DFT results

Calculations on Al interstitial migration in bixbyite Y2O3 (path: the lowest for long-range travel, charge +3) with HSE06 (remark: not checked against measurements) yield a lowest principal value of the saddle's elastic dipole less the ground state's orientation average (positive if it expands the crystal) of -12.5 eV, a middle principal value of the saddle's elastic dipole less the ground state's orientation average (positive if it expands the crystal) of -1.3 eV and a highest principal value of the saddle's elastic dipole less the ground state's orientation average (positive if it expands the crystal) of 0.6 eV.
Calculations on the Ru-F complex (substitutional Ru and off-center substitutional F on two Al sites) in Al [Fm-3m] (4.35 Å pair in a 108-site cell, parent sites 2.82 Å apart, no host atom common to both first shells, F–Al coordination number 3) with RPBE on rescaled r²SCAN geometries (remark: the same calculation in r2SCAN missed its lab check on indium's pairs in Cu and Ag; takes r2SCAN's k-mesh correction, which is too large for this functional; may include binding to the vacancy beside F; may not be converged with the k-mesh) yield a binding energy (positive if they attract) of 0.071 eV.
With r²SCAN, we obtain for amorphous In-Zn-O (In:Zn = 1:3) containing one interstitial O2 molecule (charge -1, as a superoxide ion, with O bonded to Zn at 2.05 Å, Zn at 2.40 Å, and O bonded to Zn at 2.27 Å, In at 2.50 Å, In at 2.55 Å) (remark: a learned potential made the glass) a O-O bond length of 1.333 Å, a highest harmonic wavenumber of the defect's atoms, with the host held of 1108 cm-1 and a mean Bader charge of that O of -0.43 e.
With DD-RSH-CAM, we obtain for Ge on C's site in 3C-SiC [F-43m] a distance from the Ge atom to its nearest neighbour, Si (charge +2) of 2.20 Å, a displacement of the Ge atom from the lattice site (charge +2) of 0.04 Å, a distance from the Ge atom to its nearest neighbour, Si (charge +1) of 2.18 Å and a displacement of the Ge atom from the lattice site (charge +1) of 0.05 Å.
With ωB97M-V/SMD//B3LYP-D4, we obtain for the aqueous cleavage of the Si-O bond of Si(OSiH3)2(SiH3)-OSiH3 (a cluster model of silicon's native oxide) by HF2⁻ (3 further explicit waters, etchant at 1 mol/L, associative path) (remark: this method missed its lab check; the change with temperature is unreliable) a Gibbs energy barrier at 80 °C (largest rise from the reactants or any minimum reached first) of 62.8 kJ/mol and a log10 of the Eyring rate per bond in s⁻¹ (80 °C, 1 mol/L of etchant) of 3.6.
Calculations on the reaction NiCp2* → Ni(cyclo[CCHCHCHCH])(Cp)* + H* on Ni/Si-terminated NiSi(111) with rev-vdW-DF2 (remark: this method missed its lab check) yield an activation barrier from the adsorbed reactant of 0.97 eV and an energy of the transition state relative to the gas-phase reactant of -0.93 eV.
Calculations on Ti(OiPr)4 adsorbed on bare AlN(10-10) (coverage 0.59 per nm², intact) with r²SCAN+rVV10 yield a deformation energy of the surface of 0.85 eV, a deformation energy of the adsorbate of 2.75 eV, an interaction energy of the deformed adsorbate and surface of -9.13 eV and a nonlocal dispersion term of the adsorption energy of -1.10 eV.
With ωB97M-V//ωB97X-D3(BJ), we obtain for the gas-phase dissociative ionization e⁻ + B(OiPr)2 → B(OiPr) + OiPr⁺ (rearranged) + 2 e⁻ (remark: not checked against measurements) a thermochemical threshold energy at 0 K of 9.09 eV.